## BiRhRuO₆ in C2
r²SCAN+rVV10 results
theoretical band gap: 0.0 eV